Calculated properties

quartz (silicon dioxide) (P3₂21, No. 154), hydrogen–gallium defect pair (Hᵢ–Ga_Si), charge +1, spin 1/2, about C1 symmetry, nucleus: Ga with 4 O at 1.74 to 1.92 Å, part of the defect, 1.91 Å from the atom with the most spin
functional: HSE06
remark: HSE06, which gave the structure, may spread the hole too far; the isotropic part lacks core polarization
⁶⁹Ga principal hyperfine coupling constant (smallest in magnitude): -83.1 MHz
intermediate-magnitude principal value of the ⁶⁹Ga hyperfine tensor: -86.7 MHz
largest-magnitude principal value of the ⁶⁹Ga hyperfine tensor: -88.7 MHz

clean Ru(0001), reaction [C6H17N2Si]* + HfCl4 → Cl* + [C6H17N2Si]HfCl3* at a full inhibitor layer of bis(dimethylamino)dimethylsilane (bound by SiMe2(NMe2)2 → SiC6H17N2* + ½ H2; 1.9 per nm²), at a gas pressure of 10 Pa, in a 1.57 nm² simulation cell
functional: transition-state theory on optB88-vdW//r²SCAN+rVV10
remark: not checked against measurements; from a constrained structure, not a true saddle; the constraint may raise the top; the product can fall back, so it assumes a further step that takes 1 s; with estimated vibrations
log10 of the site-normalised net rate (s⁻¹) at 150 °C, parallel reactions not considered: -5.3
log10 of the site-normalised net rate (s⁻¹) at 250 °C, parallel reactions not considered: -6.7
log10 of the site-normalised net rate (s⁻¹) at 350 °C, parallel reactions not considered: -7.7

non-crystalline InGaZnO₄, Zn atom (bonded to 4 O; to 5 O without the defect; 2.39 Å from the defect) at an O vacancy (charge +2; the missing O was bonded to 1 In and 3 Zn; nearest metals Zn at 2.2 Å, In at 2.2 Å, Zn at 2.4 Å, Zn at 2.5 Å and Zn at 3.3 Å)
functional: LAK on r²SCAN geometries
remark: such values missed their lab check; a learned potential made the glass; the sign means little, as η is near 1
C_Q (e²qQ/h) of ⁶⁷Zn: -16.0 MHz

a free-standing (111) film of 8 cation layers cut from polar orthorhombic (Pca21) HfO2, polar axis c, with 4 H2O taken up on each face and 1 × (H⁺ taken off on the positive face and H⁺ added on the negative face) per 45 Å² cell
functional: r²SCAN+rVV10
remark: not checked against measurements
mean Bader charge of the cations in cation layer 7 from the face the polarization points toward: 2.66 e
mean Bader charge of the cations in cation layer 8 from the face the polarization points toward: 2.66 e

4H-silicon carbide, substitutional cobalt impurity at the silicon site (CoSi), 4H polytype, charge 0, spin 1/2, on the hexagonal site of Si, about Cs symmetry, nucleus: Co with 4 C at 1.92 to 1.96 Å, part of the defect and with the most spin
functional: DD-PBE0 on HSE06 geometries
remark: may be spin-contaminated
net spin within the atom's Voronoi cell: 1.012 electrons

indium gallium oxide (amorphous, 3 In per 1 Ga), In atom (neighbours O at 2.09, 2.13, 2.17, 2.17 and 2.22 Å; nearest metal In at 3.23 Å; 2.77 Å from the defect) at an O vacancy (charge +2; the missing O was bonded to 3 In; nearest metals In at 2.3 Å, In at 2.4 Å, In at 2.5 Å, In at 2.8 Å and Ga at 3.7 Å)
functional: LAK on r²SCAN geometries
remark: such values missed their lab check, which had only other elements; a learned potential made the glass
QCC C_Q for In-115: 245 MHz
asymmetry η_Q of the quadrupole coupling tensor: 0.84

clean Mo(110), C atom (in C10H24MoN3; bonded to 3 H and N; one of 2 alike) of reacted Mo(NtBu)2(NMe2)2 (split into C10H24MoN3 (on Mo) and C2H6N (on Mo)), coverage 0.65 × 10¹⁴ cm⁻²
functional: PBEsol ΔSCF on r²SCAN+rVV10 geometries
remark: its lab check passed, but had no case like this; other products may be lower
carbon 1s electron binding energy below the Fermi level after calibration against a single experimental peak: 285.39 eV

a single Ru adatom on Si(110), with one H on each top Si atom, including any reaction with the surface
functional: rev-vdW-DF2
remark: the same calculation in r2SCAN+rVV10 missed its lab check; it reacts with the surface, and a lower structure may well be missing
adsorption energy relative to the isolated gas-phase atom (positive = exothermic): 4.92 eV

GaN(101̄0) surface terminated by one NH₂ per top-layer Ga and one H per top-layer N, reaction NH2* + aniline → NHPh* + NH3 (surface group's replacement), A = 0.99 nm² per surface cell
functional: HSE06-D3(BJ)//r²SCAN+rVV10
remark: not checked against measurements
transition-state energy relative to the adsorbed state: 1.52 eV
saddle-point energy relative to the separated reactants: 0.74 eV
reverse barrier from the adsorbed products: 1.50 eV
ΔE‡_overall, largest rise from any state to a subsequent one, desorption step included: 1.52 eV

CH₃NC(CH₃)N(ads) → CH₃NC(CH₂)N(ads) + H(ads) on Al-terminated RuAl(100)
functional: harmonic transition-state theory on optB88-vdW//rev-vdW-DF2
remark: the same calculation in rev-vdW-DF2 missed its lab check on barriers; the program warned about an electronic state
log10(k_1/s⁻¹), forward step, T = 200 °C: -0.8
log10(k_1/s⁻¹), forward step, T = 300 °C: 1.4
log10(k_1/s⁻¹), forward step, T = 400 °C: 3.0

interstitial C at the metastable form of the coincidence interface of NiAl(110) with N-terminated wurtzite AlN(000-1), one solute per 0.93 nm² of interface, lattice-matched at 8:11 surface cells with a 12.4° twist, mismatch strain of 3.7% and -2.7% taken up by AlN
functional: PBEsol
remark: the same calculation in r2SCAN missed its lab check; an idealized interface, with no sites tried inside the AlN; the clean interface may be only metastable; the conductor would break within itself first; the fracture surfaces are metastable; includes a transfer of charge that parted faces wouldn't have
Rice-Wang change in work of separation per solute atom, solute on the AlN fracture surface (negative if embrittling): -3.48 eV

clean W(110), reaction FC6H4NH2 → C6H5FN* + H* (by N-H scission), A = 1.13 nm² per cell
functional: r²SCAN+rVV10
remark: not checked against measurements
reaction energy to the adsorbed products, relative to the separated reactants: -3.78 eV

cubic cobalt (Fm3̄m, No. 225), N trapped at a vacancy, ferromagnetic state, N–Co coordination number 5
functional: RPBE
net Bader charge of nitrogen: -1.03 e
V_Bader(N): 8.7 Å^3
magnetic moment on the N atom: 0.06 μB
total magnetic moment change ΔM with respect to the pristine host: -4.3 μB

gas-phase dissociative electron attachment e⁻ + Y(iPr-fmd) → Y + iPr-fmd⁻, iPr-fmd: N,N'-diisopropylformamidinato
functional: r²SCAN-D4//ωB97X-D3(BJ)
remark: not checked against measurements; an atom's spin-orbit lowering may be too small
E_th (thermochemical, 0 K): 2.45 eV

an isolated pair of neutral H and B atoms, lowest electronic state found, relative to the separate atoms
functional: scalar-relativistic CCSD(T)
remark: not checked against measurements
pair interaction energy at an interatomic distance of 0.05 Å: 1125.8 eV
pair interaction energy at an interatomic distance of 0.07 Å: 733.5 eV
pair interaction energy at an interatomic distance of 0.1 Å: 452.9 eV
pair interaction energy at an interatomic distance of 0.125 Å: 330.1 eV
pair interaction energy at an interatomic distance of 0.15 Å: 252.8 eV
pair interaction energy at an interatomic distance of 0.2 Å: 162.7 eV